Calculated properties

formula  symmetry  theory  average volume per atom [Å^3/atom]
monoclinic Cu2SiS3  -  PBEsol  17
LaNiSiN  P4/nmm  r²SCAN  15